First-principles data

| compound | case | method | remark | result |
|---|---|---|---|---|
| amorphous In-Ga-Zn-O (In:Ga:Zn = 4:2:3) | In atom (with a share of the trapped electrons; neighbours O at 2.17, 2.21 and 2.27 Å; nearest metal In at 2.89 Å; 3.73 Å from the defect) at interstitial H (charge -1; as a hydroxyl; nearest metals Zn at 2.4 Å, Zn at 2.4 Å, Ga at 2.5 Å, Zn at 2.6 Å and Ga at 2.8 Å) | r2SCAN meta-GGA | such values missed their lab check, which had only other elements; a learned potential made the glass; it may ionize in a larger cell; metals trap two of the electrons, and in HSE06 such forms are almost never as stable as charge +1 | indium-115 quadrupolar coupling C_Q 308 MHz; EFG asymmetry parameter η 0.57 |
| a-InGaZnO4 obtained at a quenching rate of 3 K ps⁻¹ | In atom (bonded to 6 O and 1 H; to 7 O without the defect; 2.03 Å from the defect) at an O vacancy holding two H (charge 0; as two H on metals; the missing O was bonded to 3 In and 1 Zn; nearest metals Zn at 1.9 Å, In at 2.2 Å, In at 2.2 Å, In at 2.3 Å and Ga at 3.1 Å) | LAK on r2SCAN geometries | such values missed their lab check, which had only other elements; a learned potential made the glass | indium-115 quadrupolar coupling C_Q 67 MHz |
| amorphous In-Zn oxide (In:Zn = 2:1) | In atom (bonded to 5 O and 1 H; to 5 O without the defect; 1.92 Å from the defect) at interstitial H (charge -1; as H on metal; nearest metals In at 1.8 Å, In at 1.9 Å, Zn at 2.9 Å, In at 3.0 Å and Zn at 3.4 Å) | LAK on r2SCAN geometries | such values missed their lab check, which had only other elements; a learned potential made the glass; usually not the lowest form at this charge | indium-115 quadrupolar coupling C_Q 64 MHz |
| amorphous In-Ga-Zn-O (In:Ga:Zn = 5:1:3) | In atom (bonded to 6 O at 2.17 to 2.49 Å), sample 2, generated by quenching, no defect introduced | LAK on r2SCAN geometries | such values missed their lab check, which had only other elements; a learned potential made the glass | indium-115 quadrupolar coupling C_Q 205 MHz |
| amorphous In-Zn-O with In:Zn = 1:3 | In atom (with a share of the trapped electrons; neighbours O at 2.13, 2.15, 2.27 and 2.35 Å; nearest metal Zn at 2.70 Å; 6.16 Å from the defect) at interstitial H (charge -1; as a hydroxyl; nearest metals Zn at 2.4 Å, In at 2.5 Å, Zn at 2.6 Å, In at 2.6 Å and Zn at 2.8 Å) | LAK on r2SCAN geometries | such values missed their lab check, which had only other elements; a learned potential made the glass; metals trap two of the electrons, and in HSE06 such forms are almost never as stable as charge +1; includes a lasting rearrangement of the glass | indium-115 quadrupolar coupling C_Q 186 MHz; EFG asymmetry parameter η 0.76 |
| amorphous In-Zn oxide (In:Zn = 1:1) | In atom (bonded to 6 O; 3.46 Å from the defect) at interstitial H (charge +1; as a hydroxyl; nearest metals Zn at 2.3 Å, Zn at 2.5 Å, In at 2.7 Å, Zn at 2.7 Å and In at 2.9 Å) | r2SCAN meta-GGA | such values missed their lab check, which had only other elements; a learned potential made the glass; includes a lasting rearrangement of the glass | indium-115 quadrupolar coupling C_Q 274 MHz; EFG asymmetry parameter η 0.41 |
| amorphous In-Ga-Zn oxide (In:Ga:Zn = 4:1:1) | In atom (bonded to 6 O; 3.71 Å from the defect) at an O vacancy holding one H (charge +1; as H on metal; the missing O was bonded to 4 In; nearest metals In at 2.0 Å, In at 2.1 Å, In at 2.2 Å, In at 2.8 Å and In at 3.7 Å) | r2SCAN meta-GGA | such values missed their lab check, which had only other elements; a learned potential made the glass | indium-115 quadrupolar coupling C_Q 258 MHz; EFG asymmetry parameter η 0.62 |
| amorphous In-Ga-Zn oxide (In:Ga:Zn = 2:1:2) | In atom (bonded to 5 O and 1 H; to 5 O without the defect; 2.11 Å from the defect) at an O vacancy holding one H (charge -1; as H on metal; the missing O was bonded to 3 In and 1 Ga; nearest metals Ga at 1.6 Å, In at 2.2 Å, In at 2.4 Å, In at 2.5 Å and Ga at 3.4 Å) | LAK on r2SCAN geometries | such values missed their lab check, which had only other elements; a learned potential made the glass; it may ionize in a larger cell; metals trap two of the electrons, and in HSE06 such forms are almost never as stable as charge +1; includes a lasting rearrangement of the glass | indium-115 quadrupolar coupling C_Q -232 MHz |
| amorphous In-Ga-Zn-O (In:Ga:Zn = 1:2:1) | In atom (bonded to 5 O; 3.85 Å from the defect) at an O vacancy holding one H (charge +1; as H on metal; the missing O was bonded to 1 In, 2 Ga and 1 Zn; nearest metals Ga at 1.8 Å, Ga at 2.1 Å, In at 2.2 Å, Zn at 2.4 Å and Zn at 3.6 Å) | r2SCAN meta-GGA | such values missed their lab check, which had only other elements; a learned potential made the glass | indium-115 quadrupolar coupling C_Q 243 MHz; EFG asymmetry parameter η 0.73 |
| amorphous In-Ga-Zn oxide (In:Ga:Zn = 10:1:1) | In atom (bonded to 5 O at 2.12 to 2.28 Å), defect-free, quenched sample 4 | HSE06 on r2SCAN geometries | such values missed their lab check, which had only other elements; a learned potential made the glass | indium-115 quadrupolar coupling C_Q 98 MHz |
| amorphous In-Ga-Zn oxide (In:Ga:Zn = 5:1:6) | In atom (bonded to 6 O; to 5 O without the defect; 3.56 Å from the defect) at an O vacancy holding one H (charge -1; as H on metal; the missing O was bonded to 3 In; nearest metals In at 1.9 Å, In at 2.2 Å, In at 2.4 Å, In at 2.5 Å and Ga at 3.6 Å) | HSE06 on r2SCAN geometries | such values missed their lab check, which had only other elements; a learned potential made the glass; it may ionize in a larger cell; metals trap two of the electrons, and in HSE06 such forms are almost never as stable as charge +1; includes a lasting rearrangement of the glass | indium-115 quadrupolar coupling C_Q -132 MHz |
| amorphous In2O3 | In atom (bonded to 5 O; 3.94 Å from the defect) at an O vacancy holding one H (charge +1; as H on metal; the missing O was bonded to 3 In; nearest metals In at 1.6 Å, In at 2.2 Å, In at 2.4 Å, In at 3.1 Å and In at 3.8 Å) | HSE06 on r2SCAN geometries | such values missed their lab check, which had only other elements; a learned potential made the glass; includes a lasting rearrangement of the glass | indium-115 quadrupolar coupling C_Q 290 MHz |
| amorphous In-Zn oxide (In:Zn = 1:2) | In atom (bonded to 5 O at 2.06 to 2.19 Å), defect-free, quenched sample 2 | r2SCAN meta-GGA | such values missed their lab check, which had only other elements; a learned potential made the glass | indium-115 quadrupolar coupling C_Q 135 MHz; EFG asymmetry parameter η 0.33 |
| amorphous In-Ga-Zn-O (In:Ga:Zn = 2:2:1) | In atom (bonded to 5 O; 3.07 Å from the defect) at interstitial H (charge +1; as a hydroxyl; nearest metals In at 2.4 Å, In at 2.6 Å, Ga at 2.7 Å, In at 3.1 Å and In at 3.3 Å) | r2SCAN meta-GGA | such values missed their lab check, which had only other elements; a learned potential made the glass; includes a lasting rearrangement of the glass | indium-115 quadrupolar coupling C_Q -183 MHz; EFG asymmetry parameter η 0.61 |
| amorphous In-Ga-Zn oxide (In:Ga:Zn = 2:1:1) | In atom (bonded to 5 O at 2.11 to 2.37 Å), defect-free, quenched sample 4 | LAK on r2SCAN geometries | such values missed their lab check, which had only other elements; a learned potential made the glass | indium-115 quadrupolar coupling C_Q -208 MHz |
| amorphous In-Ga-Zn-O (In:Ga:Zn = 3:1:2) | In atom (bonded to 6 O; 3.84 Å from the defect) at an O vacancy (charge +2; the missing O was bonded to 1 In, 1 Ga and 2 Zn; nearest metals Ga at 1.9 Å, In at 2.4 Å, Zn at 2.4 Å, Zn at 2.9 Å and Zn at 3.0 Å) | HSE06 on r2SCAN geometries | such values missed their lab check, which had only other elements; a learned potential made the glass; includes a lasting rearrangement of the glass | indium-115 quadrupolar coupling C_Q -375 MHz |
| amorphous In-Ga-Zn-O (In:Ga:Zn = 1:1:2) | In atom (bonded to 6 O; 3.06 Å from the defect) at an O vacancy holding two H (charge 0; as two H on metals; the missing O was bonded to 2 In and 2 Zn; nearest metals Zn at 1.8 Å, In at 2.2 Å, In at 2.4 Å, Zn at 3.0 Å and Ga at 3.4 Å) | HSE06 on r2SCAN geometries | such values missed their lab check, which had only other elements; a learned potential made the glass | indium-115 quadrupolar coupling C_Q 350 MHz |
| amorphous In-Ga-Zn-O (In:Ga:Zn = 2:3:1) | In atom (bonded to 6 O at 2.07 to 2.48 Å), sample 2, generated by quenching, no defect introduced | r2SCAN meta-GGA | such values missed their lab check, which had only other elements; a learned potential made the glass; the sign means little, as η is near 1 | indium-115 quadrupolar coupling C_Q 225 MHz; EFG asymmetry parameter η 0.98 |
| amorphous In-Zn-O with In:Zn = 5:1 | In atom (bonded to 5 O; 3.60 Å from the defect) at an O vacancy holding two H (charge +2; as one H on metal and a hydroxyl; the missing O was bonded to 4 In and 1 Zn; nearest metals Zn at 2.0 Å, In at 2.3 Å, In at 2.6 Å, In at 2.7 Å and In at 2.8 Å) | LAK on r2SCAN geometries | such values missed their lab check, which had only other elements; a learned potential made the glass | indium-115 quadrupolar coupling C_Q -255 MHz |
| amorphous In-Ga-Zn-O (In:Ga:Zn = 1:3:2) | In atom (bonded to 6 O; 3.92 Å from the defect) at interstitial H (charge +1; as a hydroxyl; nearest metals Ga at 2.5 Å, Zn at 2.7 Å, In at 2.8 Å, Ga at 3.4 Å and Ga at 3.4 Å) | LAK on r2SCAN geometries | such values missed their lab check, which had only other elements; a learned potential made the glass | indium-115 quadrupolar coupling C_Q 333 MHz |
| amorphous In-Ga-O with In:Ga = 3:1 | In atom (with a share of the trapped electrons; neighbours O at 2.10, 2.12, 2.21, 2.30 and 2.40 Å; nearest metal In at 2.80 Å; 2.69 Å from the defect) at interstitial H (charge -1; as a hydroxyl; nearest metals In at 2.7 Å, In at 2.7 Å, In at 2.7 Å, In at 2.8 Å and In at 2.9 Å) | r2SCAN meta-GGA | such values missed their lab check, which had only other elements; a learned potential made the glass; it may ionize in a larger cell; metals trap two of the electrons, and in HSE06 such forms are almost never as stable as charge +1; the sign means little, as η is near 1 | indium-115 quadrupolar coupling C_Q 237 MHz; EFG asymmetry parameter η 0.87 |
| amorphous In-Ga-Zn-O (In:Ga:Zn = 3:1:1) | In atom (neighbours O at 2.10, 2.13, 2.15, 2.17 and 2.44 Å; nearest metal Zn at 2.90 Å; 2.28 Å from the defect) at an O vacancy (charge +2; the missing O was bonded to 4 In; nearest metals In at 2.3 Å, In at 2.4 Å, In at 2.5 Å, In at 2.6 Å and In at 3.6 Å) | r2SCAN meta-GGA | such values missed their lab check, which had only other elements; a learned potential made the glass | indium-115 quadrupolar coupling C_Q -216 MHz; EFG asymmetry parameter η 0.41 |
| amorphous In-Ga-Zn-O (In:Ga:Zn = 3:2:1) | In atom (bonded to 5 O; 3.72 Å from the defect) at an O vacancy holding two H (charge 0; as two H on metals; the missing O was bonded to 2 In, 1 Ga and 1 Zn; nearest metals Zn at 1.9 Å, Ga at 2.1 Å, In at 2.5 Å, In at 3.1 Å and In at 3.6 Å) | LAK on r2SCAN geometries | such values missed their lab check, which had only other elements; a learned potential made the glass; the sign means little, as η is near 1 | indium-115 quadrupolar coupling C_Q 240 MHz |
| amorphous In-Ga-Zn oxide (In:Ga:Zn = 1:4:1) | In atom (bonded to 5 O; to 6 O without the defect; 2.46 Å from the defect) at an O vacancy holding two H (charge 0; as two H on metals; the missing O was bonded to 1 In and 2 Ga; nearest metals Ga at 2.1 Å, Ga at 2.4 Å, In at 2.5 Å, Ga at 2.9 Å and Ga at 3.3 Å) | r2SCAN meta-GGA | such values missed their lab check, which had only other elements; a learned potential made the glass | indium-115 quadrupolar coupling C_Q 268 MHz; EFG asymmetry parameter η 0.42 |